DFT results

| crystal | space group | system | functional | remark | isotropic ²⁹Si hyperfine parameter A<sub>iso</sub> [MHz] | b(²⁹Si) (A∥ = a + 2b) [MHz] |
|---|---|---|---|---|---|---|
| diamond cubic Si | Fd-3m | Sn on Si's site next to Zn on Si's site, charge -1, spin 1/2, about C3v symmetry, nucleus: Si with 4 Si at 2.35 to 2.36 Å, 7.67 Å from the atom with the most spin, mean of 3 alike | r²SCAN on HSE06 geometries | the isotropic part lacks core polarization | -10.6 | -1.83 |